formula; space group; method; calculated band gap [eV]
ScBiO4; P2/c; DD-r2SCANH with spin-orbit coupling; 3.1
ThLaSe2; P4/mmm; GGA-PBEsol; 0.0
FeBaN2; C2/c; HSE; 0.6
Mn3LiAsTe3; R3m; r²SCAN; 0.0
Ca4YScN4; P3m1; r²SCAN; 0.0
In6Cu2O5Br5; Cmcm; r²SCAN; 0.0
KAcS2; R-3m; HSE; 3.8
MgMn3N; Pm-3m; r²SCAN; 0.0
AgGaI4; I-4; r²SCAN; 2.8
calcium chromate(V); C2/c; HSE; 2.4
yttrium titanium tantalum oxide; P2/m; r2SCANh; 4.7
SnZrO4; P2/c; HSE; 5.3